r²SCAN+rVV10 predicts that the reaction [C6H6N]* + Zr(NMe2)4 → NMe2* + [C6H6N]Zr(NMe2)3* (Zr(NMe2)4 = tetrakis(dimethylamido)zirconium) at a full inhibitor layer of aniline (bound by aniline → C6H6N* + ½ H2; 4.5 per nm²), less one molecule per cell, on clean TiN(100) (A = 1.78 nm² per cell) (remark: an unconfirmed saddle) has a shorter reacting Zr-N distance at the transition state of 2.36 angstrom, a longer of the two reacting Zr-N distances at the TS of 3.13 angstrom and a reacting N-Ti distance at the transition state of 3.03 angstrom.

r²SCAN+rVV10 gives the reaction Zr(NMe2)4 → Zr(NMe2)3* + NMe2* (Zr(NMe2)4 = tetrakis(dimethylamido)zirconium) at a full inhibitor layer of bis(dimethylamino)dimethylsilane (bound by SiMe2(NMe2)2 → SiC4H12N* + C2H6N*; 1.3 per nm²) on bare W(110) (1.48 nm² cell) (remark: the inhibitors move aside, over an unknown barrier) a reacting Zr-N distance at the transition state of 2.95 angstrom, a reacting Zr-W distance at the transition state of 4.70 angstrom and a reacting N-W distance at the transition state of 2.17 angstrom.